the lutetium tantalum oxide LuTaO₄ [P4̄m2, no. 115] (under an applied pressure of 4 GPa) was studied in GGA-PBEsol, where its lattice constant a equals 3.510 Å, its lattice constant c equals 5.177 Å, its density equals 10.93 g/cm³, its mean distance to the nearest neighbour equals 2.065 Å and its mean distance from the Lu site to its 8 nearest neighbours equals 2.250 Å. In experiments on LuTaO4 (phase not stated) at ambient pressure, the density is 9.75 g/cm³.
Within GGA-PBE, ScIn3O6 [R3] is found to have a lattice constant a of 5.523 Å, a lattice constant c of 14.71 Å, a density of 6.221 g/cm³ and a mean distance to the nearest neighbour of 2.127 Å.
the cobalt nickel silicide Co₃NiSi₈ [Pm3̄m, no. 221] was studied in GGA-PBE, where its lattice constant a equals 5.382 Å, its density equals 4.901 g/cm³, its mean distance to the nearest neighbour equals 2.327 Å, its shortest distance from Co to its first shell of neighbours equals 2.324 Å and its longest distance from Co to its first shell of neighbours equals 2.324 Å.
Within GGA-PBEsol, the Fe-Co-Ni compound Fe₂Co₃Ni₃ [Pmmm, no. 47] ((001) biaxial strain, ε = +3%) is found to have a lattice constant a of 3.579 Å, a lattice constant b of 3.615 Å, a lattice constant c of 6.649 Å, a density of 8.966 g/cm³, a mean distance to the nearest neighbour of 2.438 Å and a shortest distance from Fe to its first shell of neighbours of 2.434 Å.